the reaction MoO2Br2* + Al* → MoO2Br* + AlBr* on Mo(110) / rev-vdW-DF2 (remark: close to its periodic image, so may depend on the cell's size) / Mo-Br bond length in the transition state (breaking bond): 3.32 Å / transition-state Br–Al distance for the bond being formed: 3.14 Å / magnitude of the TS imaginary frequency with the slab atoms held fixed: 73 cm⁻¹ / net atomic Bader charges summed over the adsorbate in the transition state: -1.84 e / zero-point vibrational energy correction to the forward reaction barrier: -0.02 eV
the reaction MoBr4* + SiI3* → MoBr3* + SiBrI3* on Si-terminated Mo3Si(110) / rev-vdW-DF2 / Mo-Br bond length in the transition state (breaking bond): 3.14 Å / transition-state Br–Si distance for the bond being formed: 4.13 Å / magnitude of the TS imaginary frequency with the slab atoms held fixed: 35 cm⁻¹ / net atomic Bader charges summed over the adsorbate in the transition state: -1.26 e / zero-point vibrational energy correction to the forward reaction barrier: 0.00 eV
*Mo(HBr)(NH₂) → *Mo(NH₂) + *HBr on β-Mo₂N(001) (Mo/N-terminated) / rev-vdW-DF2 / Mo-Br bond length in the transition state (breaking bond): 3.38 Å / magnitude of the TS imaginary frequency with the slab atoms held fixed: 48 cm⁻¹ / net atomic Bader charges summed over the adsorbate in the transition state: -0.16 e / zero-point vibrational energy correction to the forward reaction barrier: 0.00 eV